DFT results

Pb3Sn3C4Ge2 (space group Pmm2, no. 25) | PBEsol | electronic DOS in a window of about ±0.4 eV centered on the Fermi energy 0.182 states/eV per atom
Ti5VC6 (space group C2/m, no. 12) | TM | electronic DOS in a window of about ±0.4 eV centered on the Fermi energy 0.254 states/eV per atom
InB6N4As3 (space group Imm2), -0.8% biaxial strain in the (010) plane | MS1 | electronic DOS in a window of about ±0.4 eV centered on the Fermi energy 0.052 states/eV per atom
VOBr2 (space group Immm, no. 71), no spin | LDA | electronic DOS in a window of about ±0.4 eV centered on the Fermi energy 0.626 states/eV per atom
Ga2AlTi6N3 (space group C2/m, no. 12) | r2SCAN | electronic DOS in a window of about ±0.4 eV centered on the Fermi energy 0.439 states/eV per atom
CoIn2 (space group Fddd), +1.5% uniaxial strain along [001] | HISS | electronic DOS in a window of about ±0.4 eV centered on the Fermi energy 0.375 states/eV per atom | E_strain 2.001 meV per atom | uniaxial stress (tension positive) 2.453 GPa
Sn3CoPd12 (space group P4/mmm, no. 123) | PBEsol | electronic DOS in a window of about ±0.4 eV centered on the Fermi energy 0.744 states/eV per atom | spin polarization near the Fermi level -26.39 % | largest local spin magnetic moment μ_spin 2.138 μB
Ga3Mo2Si (space group Fdd2, no. 43) | r2SCAN | electronic DOS in a window of about ±0.4 eV centered on the Fermi energy 0.355 states/eV per atom
GePb8C3 (space group P3m1), +1% biaxial strain in the (0001) plane | rev-vdW-DF2 | electronic DOS in a window of about ±0.4 eV centered on the Fermi energy 0.429 states/eV per atom | E_strain 1.255 meV per atom | mean in-plane stress σ_∥ (positive = tensile) 0.913 GPa
MgZrNi2 (space group Fm-3m) | AM05 | electronic DOS in a window of about ±0.4 eV centered on the Fermi energy 0.744 states/eV per atom
triclinic WCuO4 | WC | electronic DOS in a window of about ±0.4 eV centered on the Fermi energy 0.395 states/eV per atom
BiGaInCoLa (space group P-1, no. 2), P-1 order | BEEF-vdW | electronic DOS in a window of about ±0.4 eV centered on the Fermi energy 0.558 states/eV per atom
Pd4CaO8 (space group R-3m, no. 166) | LDA (remark: doubtful: the average over energy may be far from the value at the Fermi level itself, and can even change the other way) | electronic DOS in a window of about ±0.4 eV centered on the Fermi energy 0.749 states/eV per atom
IrMnLiO6 (space group P-31m, no. 162) | v2-sregTM (remark: doubtful: the average over energy may be far from the value at the Fermi level itself, and can even change the other way) | electronic DOS in a window of about ±0.4 eV centered on the Fermi energy 0.587 states/eV per atom
Hf5Ge3 (space group P63/mcm), at 16 GPa | r2SCAN | electronic DOS in a window of about ±0.4 eV centered on the Fermi energy 0.407 states/eV per atom
AuPtTaMg (space group I-4m2, no. 119) | r2SCAN | electronic DOS in a window of about ±0.4 eV centered on the Fermi energy 0.553 states/eV per atom
Rh2FeS4 (space group P-1, no. 2), -1% uniaxial strain along [001] | HSE06 (remark: doubtful: the result may owe much to the strain of another method's geometry) | electronic DOS in a window of about ±0.4 eV centered on the Fermi energy 0.139 states/eV per atom | largest local spin magnetic moment μ_spin 1.730 μB
Ru2SrBaO6 (space group P63/mmc, no. 194), at 2 GPa | r2SCAN | electronic DOS in a window of about ±0.4 eV centered on the Fermi energy 0.572 states/eV per atom
GaCoFeRu (space group P-42m, no. 111) | v2-sregTM | electronic DOS in a window of about ±0.4 eV centered on the Fermi energy 0.625 states/eV per atom | spin polarization near the Fermi level 26.36 % | largest local spin magnetic moment μ_spin 2.766 μB
Fe7Pd9 (space group I4/mmm), +0.5% biaxial strain in the (110) plane | r2SCAN (remark: not the ground state) | electronic DOS in a window of about ±0.4 eV centered on the Fermi energy 0.945 states/eV per atom | spin polarization near the Fermi level -17.57 % | largest local spin magnetic moment μ_spin 3.436 μB | E_strain 0.535 meV per atom | mean in-plane stress σ_∥ (positive = tensile) 1.256 GPa
Ru12La (space group I4/mmm, no. 139), on the lattice of LaFe12 | r2SCAN | electronic DOS in a window of about ±0.4 eV centered on the Fermi energy 1.089 states/eV per atom
W3NbSe6Te2 (space group P-6m2, no. 187) | r2SCAN+D3(BJ) (remark: doubtful: the average over energy may be far from the value at the Fermi level itself, and can even change the other way) | electronic DOS in a window of about ±0.4 eV centered on the Fermi energy 0.254 states/eV per atom
Ga2In4N5As (space group P3m1, no. 156) | OFR2 | electronic DOS in a window of about ±0.4 eV centered on the Fermi energy 0.193 states/eV per atom
TaRuCu3Pt (space group Cm), Cm order with 42% unlike pairs | HISS | electronic DOS in a window of about ±0.4 eV centered on the Fermi energy 0.473 states/eV per atom
Zr4MoGa3 (space group I4/mcm), at 8 GPa | HSE06 | electronic DOS in a window of about ±0.4 eV centered on the Fermi energy 0.693 states/eV per atom
CuV4Te8 (space group F-43m, no. 216) | r2SCAN | electronic DOS in a window of about ±0.4 eV centered on the Fermi energy 0.469 states/eV per atom | spin polarization near the Fermi level 33.30 % | arithmetic mean of the Voigt and Reuss shear moduli 23.33 GPa | Hill Young's modulus E_H 60.73 GPa | second-order elastic constant C11 83.13 GPa | second-order elastic constant C12 34.95 GPa
NiGe2 (space group Cmce, no. 64), +2% biaxial strain in the (010) plane, other dimensions held | PBEsol | electronic DOS in a window of about ±0.4 eV centered on the Fermi energy 0.385 states/eV per atom | mean in-plane stress σ_∥ (positive = tensile) 5.473 GPa
V3WO8 (space group P2/m, no. 10) | PBEsol | electronic DOS in a window of about ±0.4 eV centered on the Fermi energy 0.482 states/eV per atom | spin polarization near the Fermi level 62.84 % | largest local spin magnetic moment μ_spin 1.336 μB
Ni2CoRuSi8 (space group R-3m, no. 166), -3% uniaxial strain along [1-100], other dimensions held | PBEsol | electronic DOS in a window of about ±0.4 eV centered on the Fermi energy 0.257 states/eV per atom | E_strain 10.53 meV per atom | uniaxial stress (tension positive) -8.731 GPa
Ta2Zr4SiC4 (space group C2/m, no. 12), at 4 GPa | HSE03+SOC | electronic DOS in a window of about ±0.4 eV centered on the Fermi energy 0.285 states/eV per atom
PtZrS4 (space group I41md, no. 109) | r2SCAN | electronic DOS in a window of about ±0.4 eV centered on the Fermi energy 0.324 states/eV per atom
Ga4AgCuNi6 (space group I4/mmm, no. 139), +3% biaxial strain in the (100) plane | HSE06 | electronic DOS in a window of about ±0.4 eV centered on the Fermi energy 0.335 states/eV per atom | E_strain 15.81 meV per atom | mean in-plane stress σ_∥ (positive = tensile) 6.380 GPa